Computed values

Formula  System  Method  Remark  Result
gas-phase reaction B(NMe2)2 → B(NMe2) + NMe2  -  ωB97M-V//PBE0-D3(BJ)  not checked against measurements  bond dissociation enthalpy (BDE) at 298 K 310.1 kJ/mol; ΔG$_{r}$ at 298 K and 1 bar 258 kJ/mol; ΔG$_{r}$ at 500 K and 1 bar 222 kJ/mol; ΔG$_{r}$ at 700 K and 1 bar 186 kJ/mol
Si$_{0.5}$Ge$_{0.5}$(100)-(2×1):Cl surface with one Cl bonded to each dimer atom  recoil ejection of GeCl from the surface, kick along the outward normal to the group GeCl as a whole, which has 1 Ge-Ge and 2 Ge-Si bonds to the surface and whose Ge lies 2.07 Å below the highest atom, 1.22 nm² cell at 0 K, one trajectory after a recoil of 7.664 eV  r2SCAN molecular dynamics  -  restoring force on GeCl at 156.27 fs 0.64 eV/Å; restoring force on GeCl at 192.04 fs 0.38 eV/Å